First-principles data

surface reaction Hacac(ads) → acac(ads) + H(ads) on Ir(100), Hacac: acetylacetone (enol), acac: acetylacetonate by rev-vdW-DF2 (remark: not checked against measurements) => reaction energy with each species adsorbed separately -0.12 eV
reaction Ti(C6H6)* → Ti(cyclo[CCHCHCHCHCH])* + H* on Si/Ti-terminated C54-TiSi2(131) (axes a < b < c) by r2SCAN+rVV10//rev-vdW-DF2 (remark: this method puts whole depositions too far uphill) => reaction energy with each species adsorbed separately 0.31 eV